{"compound": "Nb6C3N", "space_group": "R3", "system": "neutral vacancy on the carbon sublattice (site 2 of 3), periodic cell with 40 atoms", "method": "PBEsol", "density of states within about 0.4 eV of the Fermi level [states/eV per atom]": 0.427}